1. monoclinic HfO2 (#14), nearest-neighbor Ta_{Hf}–S_{O} pair, charge +1, on the O site with 3 Hf at 2.04 to 2.14 Å, atom: S with 1 Ta at 2.32 Å, 4 Hf at 2.40 to 3.21 Å and 8 O at 2.64 to 2.99 Å, part of the defect: PBEsol ΔSCF on r2SCAN geometries (remark: such values missed their lab check, which had only other elements) S 2p BE shift referenced to the sulfur-on-oxygen defect with charge 0 0.45 eV
2. a-HfO2/ML-WS2, S atom (bonded to 3 W at 2.38 to 2.39 Å; 3.0 Å from the defect's centre; 1.6 Å into the monolayer WS2 from the interface) at an O dangling bond (backed by two Hf) with Cl in place of the O (charge 0; 1.0 Å into the amorphous HfO2 from the interface) in a stack: PBEsol ΔSCF on HSE06+D3(BJ) geometries (remark: atoms' shifts narrowly missed their lab check; one small model of the interface) S 2p binding-energy shift relative to the defect-free monolayer WS2 mean line -0.09 eV, initial-state part of the S 2p shift (relative to the mean line inside the monolayer WS2 without the defect) -0.08 eV, final-state (screening) part of the S 2p shift (relative to the mean line inside the monolayer WS2 without the defect) -0.01 eV